Calculations on the aqueous oxidation of the Si-H bond of Si-H on the dimer of a nine-atom cage cut from Si(100) and capped with H (a cluster model of silicon) by H2O2 with HCl (3 further explicit waters, etchant at 1 mol/L, its parts already together, one-step oxidation) with ωB97M-V/SMD//B3LYP-D4 (remark: this method missed its lab check) yield a Gibbs free energy of the reactant complex relative to the separated reactants at 25 °C of 23.8 kJ mol⁻¹ and a Gibbs free energy of the product complex relative to the separated reactants at 25 °C of -391.6 kJ mol⁻¹.
Calculations on the aqueous cleavage of the Si-O bond of Si(OH)$_{2}$-O in the ring Si(OH)$_{2}$O(SiH$_{2}$O)$_{4}$ (a cluster model of SiO$_{2}$) by H$_{2}$F$_{3}$⁻ (3 extra explicit H2O, [etchant] = 1 M, associative pathway) with ωB97M-V/C-PCM//B3LYP-D4 (remark: this method missed its lab check) yield a Gibbs free energy of the reactant complex relative to the separated reactants at 25 °C of 11.3 kJ mol⁻¹, a first transition-state free energy with respect to infinitely separated reactants (silicon–fluorine bond formation and hydrogen transfer, 25 °C) of 41.9 kJ mol⁻¹, a ΔG$_{IM}$ relative to the sum of the isolated reactants (adduct intermediate, T = 25 °C) of 28.2 kJ mol⁻¹, a G$_{rel}$ of the second TS (Si–O bond rupture with 2 H transfers, 25 °C, isolated reactants = 0) of 44.0 kJ mol⁻¹ and a Gibbs free energy of the product complex relative to the separated reactants at 25 °C of 3.3 kJ mol⁻¹.